Calculated properties

Task: estimate the r2SCAN ΔSCF on r2SCAN+rVV10 geometries result for a surface Al atom (bonded to 3 N, and to Cl of the adsorbate; level with the adsorbate-free surface's top heavy atom; Al-N 1.78 to 1.90 Å, Al-adsorbate Cl 2.29 Å; one of 2 alike) beside intact adsorbed TaCl5 on clean AlN(10$\bar{1}$0) (surface concentration Γ = 1.08 nm⁻²) (remark: its lab check passed, but had no case like this; partly dissociated, with a bond stretched by over 18%; at best metastable, as a reacted form is lower).
Answer: core-level Al 2p3/2 binding-energy shift (relative to the substrate's own line) 0.36 eV, initial-state part of the Al 2p3/2 shift (relative to the substrate's own line) 0.28 eV and final-state (screening) part of the Al 2p3/2 shift (relative to the substrate's own line) 0.08 eV

Q: What does r2SCAN ΔSCF on r2SCAN+rVV10 geometries give for a surface Al atom (bonded to 3 O, and to N of the adsorbate; 0.2 Å below the adsorbate-free surface's top heavy atom) beside intact adsorbed NH3 on clean amorphous Al$_2$O$_3$ (surface concentration Γ = 0.90 nm⁻²) (remark: one small patch, and a learned potential made the glass)?
A: The core-level Al 2p3/2 binding-energy shift (relative to the substrate's own line) is -0.63 eV, the initial-state part of the Al 2p3/2 shift (relative to the substrate's own line) is -1.03 eV and the final-state (screening) part of the Al 2p3/2 shift (relative to the substrate's own line) is 0.40 eV.